At the r2SCAN meta-GGA level, the neutral V<sub>Au</sub> defect in BaAuSb (P6<sub>3</sub>/mmc, no. 194) (Au-rich) shows a ΔE<sub>f</sub> of 0.87 eV.
According to r2SCAN meta-GGA, a neutral O vacancy in BiAl(BO3)2 (C2) (O-rich) has a ΔE<sub>f</sub> of 4.88 eV.
According to r2SCAN meta-GGA, a neutral Cu vacancy in Cu2ZnSiSeS3 (Cm) (Cu-rich) has a ΔE<sub>f</sub> of 0.39 eV.
At the r2SCAN meta-GGA level, a neutral N vacancy in cubic TlCa3N (Pm-3m) (at the N-rich extreme) shows a ΔE<sub>f</sub> of 1.64 eV.
At the r2SCAN meta-GGA level, a neutral C vacancy in V4SiC2 (Cmcm) (C-rich) shows a ΔE<sub>f</sub> of 1.78 eV.
According to r2SCAN meta-GGA, the neutral V<sub>O</sub> defect in Mg<sub>6</sub>TiO<sub>8</sub> (Fm-3m, no. 225) (O-rich) has a ΔE<sub>f</sub> of 6.99 eV.
According to r2SCAN meta-GGA, the neutral V<sub>N</sub> defect in LuZr<sub>2</sub>N<sub>3</sub> (Immm, no. 71) (N-rich) has a ΔE<sub>f</sub> of 3.94 eV.
At the r2SCAN meta-GGA level, the neutral V<sub>N</sub> defect in NdBN (Cmcm, no. 63) (N-rich) shows a ΔE<sub>f</sub> of 3.10 eV.
At the r2SCAN+U level, the neutral V<sub>O</sub> defect in YCr(BO<sub>3</sub>)<sub>2</sub> (R-3, no. 148) (O-rich) shows a ΔE<sub>f</sub> of 6.55 eV.
At the r2SCAN meta-GGA level, a neutral O vacancy in Sc3AlO6 (R-3) (O-rich) shows a ΔE<sub>f</sub> of 7.01 eV.
At the r2SCAN+rVV10 level, the neutral V<sub>Se</sub> defect in orthorhombic Sb<sub>2</sub>Se<sub>3</sub> (Pnma, no. 62) (Se-rich) shows a ΔE<sub>f</sub> of 1.67 eV.
At the r2SCAN meta-GGA level, the neutral V<sub>O</sub> defect in FeB<sub>2</sub>O<sub>4</sub> (C2/c, no. 15) (O-rich) shows a ΔE<sub>f</sub> of 5.93 eV.
At the r2SCAN meta-GGA level, a neutral O vacancy in SrIrO3 (Cmcm) (O-rich) shows a ΔE<sub>f</sub> of 3.68 eV.
According to r2SCAN meta-GGA, a neutral Ir vacancy in NiIr2 (Immm) (Ir-rich) has a ΔE<sub>f</sub> of 1.82 eV.
At the r2SCAN meta-GGA level, a neutral Pt vacancy in Ca2Pt2Ag (Immm) (Pt-rich) shows a ΔE<sub>f</sub> of 2.11 eV.
At the r2SCAN meta-GGA level, the neutral V<sub>S</sub> defect in ordered Mg<sub>0.75</sub>Zn<sub>0.25</sub>S (P-43m, no. 215) (S-rich) shows a ΔE<sub>f</sub> of 4.53 eV.